Computed values

Crystal & Case & Theory & Quadrupole coupling eQVzz/h of ⁶⁹Ga [MHz] & Net spin on the atom (in its Voronoi cell) [electrons] \\
\hline
alpha-GaN & S$_{\mathrm{N}}$-Fe$_{\mathrm{Ga}}$, charge +1, spin 5/2, about C3v symmetry, nucleus: Ga with 3 N at 1.91 Å and 1 S at 2.26 Å, 3.75 Å from the atom with the most spin, mean of 3 alike & r2SCAN on HSE06 geometries & 40.8 & 0.007 \\